| Crystal | Space group | Case | Theory | Result |
|---|---|---|---|---|
| MoCu2Au2 | P-3m1 | - | DFT (r2SCAN) | electronic density of states near the Fermi level (within about 0.2 eV) 0.496 states/eV per atom |
| TiTa3Si2 | Fmm2 | +1% biaxial strain in the (001) plane | DFT (PBEsol) | electronic density of states near the Fermi level (within about 0.2 eV) 0.617 states/eV per atom; energy relative to the unstrained structure 4.015 meV/atom; mean in-plane stress (negative in compression) 3.990 GPa |